Calculated properties

ScBiSb2Te6 (Pm); PBE+D3(BJ); CBM effective mass 0.29 mₑ
1T-TaS2 (P-3m1), sheet, 4 layers; PBE+D3(BJ); energy of cleavage 0.6 J/m2